DFT results

crystal	symmetry	case	theory	remark	result
tetragonal (P42/nmc) Hf₀.₅Zr₀.₅O₂:V,N with V at a cation-site fraction of 6.25% and N at an anion-site fraction of 3.12%	-	σ = 0, single SQS configuration, Hf₁₅Zr₁₅V₂O₆₂N₂	r2SCAN+rVV10	the cell is held, and may deform if free	effective polar phonon frequency 188 cm-1
COOH(ads) on CO-precovered Rh(111) with a CO areal density of 9.9 × 10^14 cm⁻²	-	periodic surface cell of 1.01 square nanometres	RPBE//rev-vdW-DF2	the same calculation in rev-vdW-DF2 missed its lab check on clean surfaces	formation energy (against H2O(g), CH4(g) and H2(g)) 3.21 eV; change in adsorption energy from the clean surface (positive if weaker) 1.20 eV
InGaZnO₄ in non-crystalline form	-	reaction In-O + H2O → In-OH + H-O of one molecule with one In-O bond, at one 2.1 Å bond picked for a low product, with the attacked In bonded to 5 O, and the leaving O to 2 In and 2 Zn at angles of 101°, 119° and 128° to the bond, before the molecule comes	r2SCAN+rVV10	a learned potential made the glass	Bader charge of the attacked In 1.92 e; Bader charge of the leaving O -1.25 e
Si0.5Ge0.5(100)-(2×1), with one H on each dimer atom	-	etch step (*Ge)2(*SiH)Ge(OH) + H2O(g) → (*Ge)(*SiH)Ge(OH)2 + *GeH (H2O breaking the Ge-Ge back bond), 1.22 nm² cell	RPBE//r2SCAN+rVV10	not checked against measurements; one random arrangement of the alloy	adsorption energy before reaction (negative if bound) -0.03 eV; reaction energy (from the separated reactants to the product) 0.79 eV
a-In–Ga–Zn–O with cation ratio In:Ga:Zn = 2:1:1	-	Zn atom (neighbours O at 1.98, 2.00, 2.11, 2.14 and 2.24 Å; nearest metal Ga at 2.85 Å; 2.56 Å from the defect) at interstitial H (charge +1; as a hydroxyl; nearest metals Ga at 2.4 Å, In at 2.5 Å, Zn at 2.6 Å, In at 2.6 Å and Zn at 3.0 Å)	DFT-r2SCAN	not checked against measurements; a learned potential made the glass; without the cell's charged background, about 0.2 eV higher per unit of positive charge; with the core hole its sign may differ	initial-state Zn 1s binding-energy shift (relative to its element's mean in the defect-free film) -0.04 eV; initial-state Zn 1s binding-energy shift (relative to the same atom without the defect) -0.17 eV
Ru (0001), bare	-	reaction [C2H3O2]* + HfCpCl3 → Cl* + [C2H3O2]Hf(C5H5)Cl2* (HfCpCl3 = trichloro(cyclopentadienyl)hafnium) at a full inhibitor layer of acetic acid (bound by AcOH → C2H3O2* + ½ H2; 7.6 per nm²), 1.57 nm² periodic slab model	optB88-vdW//r2SCAN+rVV10	not checked against measurements; a product has no bond to the surface, and might desorb	reaction energy (from the separated reactants to the adsorbed products) -0.98 eV
monoclinic ordered Ga₀.₁₂₅Al₀.₈₇₅N	Cm, monoclinic	oxygen-for-nitrogen substitution, ordered alloy, 4b site with 3 Al and 1 Ga nearest neighbors at an average distance of 1.90 Å	DFT-r2SCAN	this charge state isn't settled	distance from the O atom to its nearest neighbour, Al (charge 0) 1.82 Å; displacement of the O atom from the lattice site (charge 0) 0.47 Å; distance from the O atom to its nearest neighbour, Al (charge -1) 1.76 Å; displacement of the O atom from the lattice site (charge -1) 0.82 Å
TiI₂_ads → TiI_ads + I_ads on aluminum-terminated Al₃Ti(110)	-	-	rev-vdW-DF2	this method missed its lab check; the program warned about an electronic state	activation barrier from the adsorbed reactant 0.68 eV
gas-phase dissociative ionization e⁻ + CF3COMe → CF3C(O)CH2 + H⁺ + 2 e⁻	-	parent molecule: 1,1,1-trifluoroacetone	PBE0-D3(BJ)//ωB97X-D3(BJ)	-	thermochemical threshold energy at 0 K 17.55 eV
the gas-phase ligand exchange RhF6 + SiH2Cl2 → RhClF5 + SiH2ClF	-	-	r2SCAN-D4 on a saddle from the learned potential OrbMol-v2	not checked against measurements; DFT didn't confirm this saddle	transition-state electronic energy relative to the separated reactants (quartet path) 20.9 kJ/mol
AlMe2Cl adsorbed on bare θ-TaN(0001), ending in Ta	-	coverage 1.12 per nm², reacted: split into AlC2H4 (on Ta), 2 × H (on Ta) and Cl (on Ta), 1 Al-Cl and 2 C-H bonds opened	rev-vdW-DF2	the same calculation in r2SCAN+rVV10 missed its lab check; counts from the monomer, though the vapour can be largely dimers; the surface is metastable, as it has a lower form; other products may be lower	reactive adsorption energy from the gas (negative if exothermic) -5.67 eV
amorphous SiO₂ surface bearing 4.1 OH groups per nm²	-	reaction [C4H9O3P]H* + Hf(NEtMe)4 → [C4H9O3P]Hf(NEtMe)3* + HNEtMe (Hf(NEtMe)4 = tetrakis(ethylmethylamido)hafnium) at a full inhibitor layer of butylphosphonic acid (bound by BuPO3H2 + OH* → PC4H10O3* + H2O; 3.4 per nm²), less one molecule per cell,, 1.45 nm² supercell, gas pressure 10 Pa	transition-state theory on rev-vdW-DF2//r2SCAN+rVV10	not checked against measurements; a chelated product may be lower; an upper limit; one patch of a glass that a learned potential made; the slab has a lower form; with estimated vibrations	log10 of the net rate per site in s⁻¹, ignoring competing reactions (150 °C) 4.1; log10 of the net rate per site in s⁻¹, ignoring competing reactions (250 °C) 4.1; log10 of the net rate per site in s⁻¹, ignoring competing reactions (350 °C) 4.0
cassiterite (SnO₂)	-	gallium-for-tin substitution, charge +1, spin 1, about C2v symmetry	PBEsol on HSE06 geometries	not a gapped ground state in this method	net spin on all the Ga atoms -0.01 electrons; net spin on all the O atoms 2.06 electrons; net spin on all the Sn atoms -0.05 electrons
Si(110), with one H on each top Si atom	-	AsH3 adsorbed, 1.25 nm² cell, gas at 10 Pa	transition-state theory on ωB97M-V//r2SCAN+rVV10	not checked against measurements	log10 of the equilibrium fractional coverage by the intact molecule, ignoring reactions (250 °C) -8.7
a-SiCN:H with 39 at.% H (modeled as Si₃₆N₂₂C₂₈H₅₄)	-	reaction Si-C + NH3 → Si-NH2 + H-C of one molecule with one Si-C bond, at the bond giving the lowest saddle point located	PBE0-D3(BJ) on r2SCAN+rVV10 geometries	barely checked against measurements; the glass is a bond-switching model; probably about 0.2 eV too low, to judge by coupled cluster on molecules	activation barrier (from the molecule's lowest state beside the bond) 0.83 eV
surface reaction MoO(OH)(ads) + H(ads) → MoO(ads) + H₂O(ads) on Mo/N-terminated β-Mo₂N(001)	-	-	optB88-vdW//rev-vdW-DF2	the same calculation in rev-vdW-DF2 missed its lab check; the program warned about an electronic state; the saddle is only one stage's, and another may be higher; DFT didn't follow the whole path	activation barrier from the separately adsorbed reactants 2.29 eV